Calculated properties

| formula | symmetry | functional | spectral width of the hyperbolic regime [eV] | average interband ε₂ between 800 and 2500 nm |
|---|---|---|---|---|
| Zn₂AgPdSc₄ | R-3m | r2SCAN meta-GGA | 0.00 | 14 |
| Ga₄Ag₅Ba₂ | Fmmm | r2SCAN meta-GGA | 0.00 | 39 |
| GaIr₄La | P6/mmm | r2SCAN meta-GGA | 0.00 | 53 |
| ordered Ta₂Sn₀.₅Ge₀.₅C | P-6m2 | r2SCAN meta-GGA | 0.00 | 42 |
| Y2NiZn7 | P-4m2 | r2SCAN meta-GGA | 0.00 | 37 |
| Y6SnS4 | Cmcm | r2SCAN meta-GGA | 0.00 | 32 |
| Sr2Ir4Sn3Bi | P-4m2 | r2SCAN meta-GGA | 0.00 | 39 |
| C14 Laves phase DyMg2 | P63/mmc | r2SCAN meta-GGA | 0.00 | 41 |
| ZnCu₂Ni₂ | C2/m | r2SCAN meta-GGA | 0.00 | 28 |
| Zn2In2Ga15 | R-3m | r2SCAN meta-GGA | 0.00 | 106 |
| La2Zn2Ga | C2/m | r2SCAN meta-GGA | 0.00 | 41 |
| CuPdLaGe₂ | P4/nmm | r2SCAN meta-GGA | 0.00 | 25 |
| Au₆Mg₅Y | P2/m | r2SCAN meta-GGA | 0.00 | 53 |
| Zn₂Mg₄ScY | P-4m2 | r2SCAN meta-GGA | 0.00 | 23 |
| Y3Pt2Ga7 | Cmmm | r2SCAN meta-GGA | 0.00 | 37 |
| GaCuPtBa | R3m | r2SCAN meta-GGA | 0.00 | 21 |